Calculated properties

HSEsol gives the (001) surface of MgZr2N3 (Pnma) (4.8 Å film) an E_vac − E_F of 2.83 eV.
GGA-PBEsol predicts that a CaLaPd4Ga2(11-20) slab (No. 187) (4.4 Å thick) has an E_vac − E_F of 3.49 eV.
GGA-PBEsol predicts that a Cr2Rh5(001) slab (No. 15) (13.5 Å thick) has an E_vac − E_F of 4.56 eV.
GGA-PBEsol gives a LaIrSn3(100) slab (No. 107) (11.9 Å thick) an E_vac − E_F of 4.04 eV.
r²SCAN gives a V2GaC(11-20) slab (No. 166) (7.3 Å thick) an E_vac − E_F of 3.86 eV.
r²SCAN predicts that an Y3Ag2In(101) slab (No. 123) (10.3 Å thick) has an E_vac − E_F of 3.45 eV.
r²SCAN predicts that a delafossite AgAlO2(10-10) slab (No. 166) (5.8 Å thick) has an E_vac − E_F of 5.74 eV.
vdW-DF-cx predicts that the (101) surface of BaSc2As2 (I4/mmm) (4.2 Å film) has an E_vac − E_F of 2.46 eV.
rev-vdW-DF2 predicts that a nanosheet of NbW3S7Se (No. 8) (number of layers: 1) (remark: doubtful) has an E_vac − E_F of 5.95 eV.
GGA-PBEsol gives the (001) surface of Mg2Y (I41/amd) (13.8 Å film) an E_vac − E_F of 3.16 eV.
r²SCAN predicts that a neutral Se vacancy (site 2 of 4) in a sheet of Nb3ReSe8 (36-atom cell) (remark: doubtful: the result may have an error that comes from the set-up or the analysis) has an E_vac − E_F of 5.39 eV.
LDA predicts that a Cu2PSe4(101) slab (No. 121) (14.5 Å thick) has an E_vac − E_F of 5.38 eV.
LDA predicts that the (110) surface of Sr2AgZn (P4/mmm) (10.9 Å film) has an E_vac − E_F of 1.89 eV.
GGA-PBEsol gives a (001)-cut slab of La3Y2Au3 (film thickness ~11 Å, plane indexed on the ordered lattice, Gd replacing the outermost Y atoms) an E_vac − E_F of 2.78 eV.
HSE06 gives a ZrZn3(0001) slab (No. 194) (8.6 Å thick) an E_vac − E_F of 3.77 eV.
LDA predicts that a nanosheet of FePbO3 (No. 148) (number of layers: 1) (remark: doubtful) has an E_vac − E_F of 3.67 eV.